Calculated properties

[r2SCAN+U] SnNiF₄ (space group P1̄, No. 2), temperature: 60: Γ_4ph/Γ_total of heat-carrying phonons at 60 K (r2SCAN+U, BTE) = 10.0 %, mean free path at which the normalized cumulative κph reaches 0.5 at 60 K in r²SCAN+U BTE calculations = 127.9 nm